With HSE, we obtain for In2Ga2PSb3 (P-4m2) a calculated band gap Eg of 0.42 eV.
With r²SCAN, we obtain for Fe4MnV5 (No. 123) (remark: doubtful) a bulk modulus of 111 GPa.